According to PBEsol, MnFeCo3Ni3 [P4mm, no. 99] (+0.75% biaxial strain in the (001) plane) has a strain normal to the (001) plane of -0.819 %.
At the LDA level, Sc4CuAgAl2 [P4/mmm, no. 123] (+1% biaxial strain in the (001) plane) shows a strain normal to the (001) plane of -1.402 %.
At the PBE level, InAlP2 [P-4m2, no. 115] (+1.6% biaxial strain in the (001) plane) shows a strain normal to the (001) plane of -1.690 %.
At the r2SCAN level, Ce2GaSb4As [I4mm, no. 107] (-2.4% biaxial strain in the (001) plane) shows a strain normal to the (001) plane of 3.394 %.
At the PBEsol level, Pb2HfTiO6 [I4/m, no. 87] (-1.6% biaxial strain in the (001) plane) shows a strain normal to the (001) plane of 1.313 %.
At the PBEsol level, SrHfBi2Sb4 [P4/mmm, no. 123] (+3% biaxial strain in the (001) plane) shows a strain normal to the (001) plane of -3.711 %.
At the LDA level, Cs2RbTaO8 [I-42m, no. 121] (+1% biaxial strain in the (001) plane) shows a strain normal to the (001) plane of -0.680 %.
At the PBEsol level, HfWCoSi2 [I-4m2, no. 119] (+1.5% biaxial strain in the (001) plane) shows a strain normal to the (001) plane of -1.682 %.
According to PBE+D3(BJ), P-AuBr (+1.2% biaxial strain in the (001) plane) has a strain normal to the (001) plane of -1.564 %.
At the r2SCAN level, HfTi6N7 [I4/mmm, no. 139] (+1% biaxial strain in the (001) plane) shows a strain normal to the (001) plane of -0.453 %.
According to PBE, Mn6InGaC2 [P4/mmm, no. 123] (+1.5% biaxial strain in the (001) plane) has a strain normal to the (001) plane of -1.163 %.
According to LDA, HfZrSi2O8 [I-4m2] (-3% biaxial strain in the (001) plane) has a strain normal to the (001) plane of 2.196 %.